First-principles data

Calculations on the reaction Ru(acac)2(CO)2* → Ru(acac)2(CO)* + CO* on Ru(10-11) (acac: acetylacetonate) with r2SCAN+rVV10//rev-vdW-DF2 (remark: the same calculation in rev-vdW-DF2 missed its lab check) yield a transition-state energy relative to the adsorbed reactant of 0.17 eV and an apparent activation barrier, referenced to the gas-phase reactant of -5.31 eV. Calculations on CH<sub>2</sub>NN(a) → CH<sub>2</sub>(a) + N<sub>2</sub>(a) on the platinum (111) surface with RPBE//rev-vdW-DF2 yield a transition-state energy relative to the adsorbed reactant of 0.40 eV.